Relaxed structures from a DFT study of these cases:
- bulk tetragonal (P4mm) PbTiO3; stress-free
- bulk bcc Fe; stress-free
- a shorted capacitor of tetragonal (P4mm) PbTiO3 (001) between Fe(001) electrodes; 17 cation planes thick, ending in PbO, bcc Fe strained to fit the film, abrupt single-domain model

They can include metastable forms, forms that only their symmetry keeps from distorting, and reference structures, such as a clean host or a free molecule. Many lattices were held, and may come from another functional. Learned potentials proposed many of the starting structures, and made any amorphous part.

A periodic stack of film and electrode (14 Fe, 25 O, 9 Pb and 8 Ti atoms, net moment 37.5 μB), relaxed in r2SCAN+rVV10 with its third lattice vector free:
56
Lattice="3.8785 0 0 0 3.8785 0 0 0 46.8058" pbc="T T T"
Pb 0 0 0.277
O 1.939 0 1.851
O 0 1.939 1.851
Ti 1.939 1.939 2.12
O 1.939 1.939 3.917
Pb 0 0 4.335
O 1.939 0 5.962
O 0 1.939 5.962
Ti 1.939 1.939 6.264
O 1.939 1.939 8.05
Pb 0 0 8.454
O 1.939 0 10.085
O 0 1.939 10.085
Ti 1.939 1.939 10.388
O 1.939 1.939 12.173
Pb 0 0 12.578
O 1.939 0 14.212
O 0 1.939 14.212
Ti 1.939 1.939 14.517
O 1.939 1.939 16.303
Pb 0 0 16.708
O 1.939 0 18.342
O 0 1.939 18.342
Ti 1.939 1.939 18.646
O 1.939 1.939 20.431
Pb 0 0 20.836
O 1.939 0 22.468
O 0 1.939 22.468
Ti 1.939 1.939 22.773
O 1.939 1.939 24.558
Pb 0 0 24.963
O 1.939 0 26.597
O 0 1.939 26.597
Ti 1.939 1.939 26.903
O 1.939 1.939 28.69
Pb 0 0 29.074
O 1.939 0 30.698
O 0 1.939 30.698
Ti 1.939 1.939 31.029
O 1.939 1.939 32.866
Pb 0 0 33.052
Fe 1.939 1.939 35.074
Fe 0 0 35.614
Fe 1.939 0 36.971
Fe 0 1.939 36.971
Fe 0 0 38.48
Fe 1.939 1.939 38.498
Fe 1.939 0 39.991
Fe 0 1.939 39.991
Fe 0 0 41.492
Fe 1.939 1.939 41.491
Fe 1.939 0 42.997
Fe 0 1.939 42.997
Fe 0 0 44.381
Fe 1.939 1.939 44.826
O 1.939 1.939 46.655
